Calculated properties

DFT-r2SCAN gives monoclinic ordered ThNBr0.5Cl0.5 (P2_1/m) ((001) plane strained biaxially by +3%) (remark: doubtful) a hole effective mass mh* harmonically averaged over directions of 1.144 m0.
DFT-PBE gives Tl3SbO3 (R3m) a hole effective mass mh* harmonically averaged over directions of 0.953 m0.